Calculated properties

A surface Mo atom (bonded to O and 10 Mo, and to I of the adsorbate; 1.1 Å below the adsorbate-free surface's top heavy atom) beside intact adsorbed EtI on Mo(110)-(2×1) with 0.5 ML of O in threefold hollow sites (coverage 0.89 × 10¹⁴ cm⁻²) was studied in r²SCAN on r²SCAN+rVV10 geometries, where its ground-state QTAIM charge of Mo equals 0.41 e and its Bader charge of Mo with the core hole (hole charge included) equals -0.03 e. Within DFT (r2SCAN), HfO2 (P21/c) (baddeleyite, a < b < c, β = 100°, uniaxial strain perpendicular to (001), transverse lattice vectors fixed) is found to have a true tensile stress σ at ε = 1.2% of 3.49 GPa, a true tensile stress σ at ε = 3% of 9.08 GPa, a true tensile stress σ at ε = 4.5% of 13.2 GPa, a true tensile stress σ at ε = 6% of 16.6 GPa, a true tensile stress σ at ε = 6.8% of 17.3 GPa and a true tensile stress σ at ε = 7.5% of 17.0 GPa.